First-principles data

crystal  space group  system  theory  remark  largest displacement of a host atom [Å]
InAlSb2  #156  neutral indium self-interstitial (In_i), 36-atom cell  DFT (PBEsol)  -  0.155
InScO3  #194  neutral scandium self-interstitial (Sc_i), 30-atom cell  DFT (PBE)  -  0.931
Pt3Au2Ag  Amm2  neutral B interstitial, 36-atom cell  DFT (PBEsol)  -  0.123
Mg3Zn2O5  R-3m  neutral H interstitial, 40-atom cell  DFT (PBE)  -  0.344
Sn2Si4C5Ge  #156  neutral silicon vacancy defect (Vac_Si) (site 1 of 4), 36-atom cell  DFT (r2SCAN)  -  0.380
zirconium(IV) silicate (ZrSiO4)  #216  neutral oxygen vacancy defect (Vac_O), 24-atom cell  DFT (PBE)  -  0.305
1T-SnSSe  -  neutral tin self-interstitial (Sn_i), under +0.8% of biaxial strain in the (0001) plane, 27-atom cell  PBE+D3(BJ)  -  0.460
hawleyite (cadmium monosulfide)  -  neutral sulfur-on-cadmium antisite defect (S_Cd), 32-atom cell  DFT (PBEsol)  doubtful  0.141
rock-salt yttrium(III) nitride  -  neutral interstitial lithium (Li_i), 32-atom cell  DFT (PBE)  -  0.200
CoNiSi4  #166  neutral cobalt self-interstitial (Co_i), 24-atom cell  DFT (PBEsol)  -  0.083
Cd2SeTe  #115  neutral tellurium self-interstitial (Te_i), 32-atom cell  DFT (PBEsol)  -  1.439
3C-germanium carbide  -  neutral interstitial lithium (Li_i), 32-atom cell  DFT (r2SCAN)  -  0.079